DFT results

We ran HSE06 on a silicon vacancy close to the interface between a SiO2 overlayer and 4H-SiC(11-20) (in 4H-SiC, d = 3.8 Å from interface 1, site CN = 4 (C)) (remark: one site in one model; this method missed its lab check) and found that its E_opt(-2 → -3) above E_V of 4H-SiC is 3.23 eV, its lattice relaxation energy following the vertical -2 → -3 transition is 0.35 eV, its E_opt(-3 → -2) above E_V of 4H-SiC is 2.53 eV, its lattice relaxation energy following the vertical -3 → -2 transition is 0.35 eV and its configuration coordinate displacement ΔQ for the -2/-3 transition is 0.9 amu^½ Å.